HSE06 predicts that Hf5TiTe6 (space group P-62m, No. 189) has an atomic volume of 23 Å³/atom.
r2SCAN predicts that NdTeCl (space group P4/nmm, No. 129) has a formation energy of -2.2 eV/atom.